When Y4FeAs4O in P-4m2 is calculated with r2SCAN+rVV10, the density is 5.61 g/cm³, the energy above competing phases is 137 meV/atom, the cohesive energy is 5.49 eV/atom and the states at Fermi level is 0.22 per eV per atom.

We ran r2SCAN meta-GGA on monoclinic Hf$_{2}$GeN$_{4}$ in P2$_{1}$/m, monoclinic and found that its density is 9.25 g/cm³, its energy above competing phases is -7 meV/atom and its cohesive energy is 6.42 eV/atom.

When triclinic BaZnW$_{2}$Te$_{6}$ in P$\bar{1}$, triclinic is calculated with r2SCAN meta-GGA, the density is 6.92 g/cm³, the energy above competing phases is 93 meV/atom, the cohesive energy is 3.82 eV/atom and the states at Fermi level is 0.30 per eV per atom.

When Ba2Y2S5 in C2/m is calculated with r2SCAN meta-GGA, the density is 4.04 g/cm³, the energy above competing phases is 90 meV/atom and the cohesive energy is 5.39 eV/atom.

When cubic Ta$_{3}$Ni$_{9}$Al$_{4}$ in Pm$\bar{3}$m, cubic is calculated with r2SCAN meta-GGA, the density is 9.67 g/cm³, the energy above competing phases is 80 meV/atom, the cohesive energy is 5.42 eV/atom and the states at Fermi level is 0.61 per eV per atom.

When trigonal YBiSnO$_{6}$ in P321, trigonal is calculated with r2SCAN+rVV10, the density is 7.16 g/cm³ and the cohesive energy is 5.12 eV/atom.

When monoclinic MnRh$_{3}$Sb$_{4}$ in P2$_{1}$/c, monoclinic is calculated with r2SCAN+rVV10, the density is 9.12 g/cm³, the energy above competing phases is 75 meV/atom, the cohesive energy is 4.45 eV/atom and the states at Fermi level is 0.51 per eV per atom.

When orthorhombic V$_{2}$RuAg in Cmmm, orthorhombic is calculated with r2SCAN meta-GGA, the density is 8.93 g/cm³, the energy above competing phases is 267 meV/atom, the cohesive energy is 4.64 eV/atom and the states at Fermi level is 0.71 per eV per atom.

We ran r2SCAN meta-GGA on tetragonal β-Bi$_{2}$O$_{3}$ and found that its density is 8.89 g/cm³, its energy above competing phases is 10 meV/atom and its cohesive energy is 3.86 eV/atom. In the lab, Bi2O3 (P-421c) shows a density of 9.14 g/cm³ (β, tetragonal). In the lab, Bi2O3 (P21/c) shows a cohesive energy of 1735.6 kJ/mol, or 3.5977 eV per atom (298.15 K, enthalpy of atomisation at 298 K).

We ran r2SCAN meta-GGA on ZrNbMn3Al in P63mc and found that its density is 6.57 g/cm³, its energy above competing phases is 17 meV/atom, its cohesive energy is 4.47 eV/atom and its states at Fermi level is 0.65 per eV per atom.

We ran r2SCAN+U on monoclinic KNiO$_{2}$ in C2/c, monoclinic and found that its density is 3.03 g/cm³.

We ran r2SCAN meta-GGA on tetragonal ThGaSi in I4$_{1}$md, tetragonal and found that its density is 8.53 g/cm³, its energy above competing phases is 37 meV/atom, its cohesive energy is 5.13 eV/atom and its states at Fermi level is 0.66 per eV per atom.

When monoclinic Ir$_{4}$B in P2$_{1}$/m, monoclinic is calculated with r2SCAN meta-GGA, the density is 19.75 g/cm³, the energy above competing phases is 12 meV/atom, the cohesive energy is 7.05 eV/atom and the states at Fermi level is 0.58 per eV per atom.

We ran r2SCAN meta-GGA on monoclinic La$_{2}$PNSe$_{4}$ in P2$_{1}$/c, monoclinic and found that its density is 5.05 g/cm³, its energy above competing phases is 141 meV/atom and its cohesive energy is 4.73 eV/atom.

When orthorhombic MnSnVO$_{6}$ in Pbcn, orthorhombic is calculated with r2SCAN+U+rVV10, the density is 5.59 g/cm³ and the energy above competing phases is 29 meV/atom.

We ran r2SCAN meta-GGA on hexagonal YAlCO in P6$_{3}$mc, hexagonal and found that its density is 4.46 g/cm³, its energy above competing phases is 23 meV/atom and its cohesive energy is 6.38 eV/atom.

When orthorhombic PdHf$_{2}$O$_{6}$ in P2$_{1}$2$_{1}$2$_{1}$, orthorhombic is calculated with r2SCAN meta-GGA, the density is 8.71 g/cm³, the energy above competing phases is 55 meV/atom and the cohesive energy is 6.39 eV/atom.

We ran r2SCAN meta-GGA on Ga4AlAs5 in I-4m2 and found that its density is 4.96 g/cm³, its energy above competing phases is 1 meV/atom and its cohesive energy is 3.42 eV/atom.

We ran r2SCAN+rVV10 on Na2CdGeS4 in Pc (no spin) and found that its density is 3.03 g/cm³ and its cohesive energy is 3.41 eV/atom.

We ran r2SCAN meta-GGA on RbKAgO(NO3) in Pca21 (no spin) and found that its density is 3.63 g/cm³ and its cohesive energy is 3.49 eV/atom.

When orthorhombic Ti$_{2}$WO$_{6}$ in Cmmm, orthorhombic is calculated with r2SCAN+U, the density is 6.39 g/cm³ and the energy above competing phases is 20 meV/atom.

We ran r2SCAN meta-GGA on monoclinic Sr$_{3}$Tm$_{2}$Si$_{5}$ in P2$_{1}$/m, monoclinic and found that its density is 4.92 g/cm³ and its states at Fermi level is 0.363 per eV per atom.

When rhombohedral SrLaMnRhO$_{6}$ in R3, rhombohedral is calculated with r2SCAN+U, the density is 6.78 g/cm³ and the energy above competing phases is 25 meV/atom.

When Be2N in P-3m1 is calculated with DFT (PBEsol), the density is 2.19 g/cm³, the energy above competing phases is 469 meV/atom and the states at Fermi level is 0.30 per eV per atom.